DFT results

With DFT (PBEsol), we obtain for the (10-10) facet of CaHf$_3$N$_4$ [No. 194] a work function of 2.46 eV.
With r²SCAN+rVV10, we obtain for the (100) surface of ZrP [Fm-3m] a work function of 3.80 eV.